Computed values

Q: What does PBEsol (partly with r²SCAN force constants) + T-matrix give for a Li-on-Sn substitution (LiSn) in rutile SnO2 (space group P4_2/mnm, tetragonal) (defect charge of -3) (remark: not checked against measurements; the defect's scattering is probably a little low; a charged defect's resonance can depend on the cell's size)?
A: The lowest phonon scattering resonance frequency (sharp or broad) from phase-shift analysis is 2.7 THz.

Q: What does GGA-PBEsol give for the band of the symmetric Hf-N stretch of NH bonded to two Hf and Mo (mixed with the antisymmetric Hf-O stretch of O bonded to two Hf and Mo; one mode per cell) at the reacting site after the step N-H* + MoO2Cl2 → N-MoO2Cl* + HCl on aminated monoclinic HfO2(001) with surface densities of 3.8 bridging NH2/nm² and 3.8 bridging OH/nm² (A_cell = 1.1 nm²) (remark: such values missed their lab check in r2SCAN+rVV10; the product may have lower forms; less sure, as it couples to atoms that were held)?
A: The harmonic frequency is 483 cm^-1.

Q: What does r²SCAN give for the Mo-N pair (MoIn–NO) in bixbyite In2O3 (charge +2, C1 symmetry, local vibrational mode: the 4th highest of 4 found about its light atoms, mostly of atoms other than the defect's N, in a phonon gap)?
A: The mode kinetic energy fraction on O at 2.85 Å from the defect's N is 0.23, the fraction of the mode's kinetic energy on a nearby O atom is 0.12, the mode KE fraction on one Mo (1.75 Å from defect N) is 0.10, the fractional contribution of the defect's nitrogen atom to the kinetic energy of the mode is 0.04 and the mode kinetic energy fraction on O at 2.73 Å from the defect's N is 0.02.

Q: What does rev-vdW-DF2 give for the Mn_3 cluster on α-cristobalite SiO2(101) (2.4 OSiMe3/nm², 2.4 OH/nm²) (lowest-lying isomer found, unreacted with the support) (remark: the same calculation in r2SCAN+rVV10 missed its lab check; an atom lies within the surface; may include a change of the surface itself; includes the cost of raising sunken adatoms to the surface; rests on an intact structure that is metastable against reacting with the surface; its magnetic state differs between methods)?
A: The island binding energy per atom with respect to well-separated adatoms (> 0 if bound) is 0.68 eV and the energy to remove one atom from the cluster as an isolated adatom is 1.42 eV.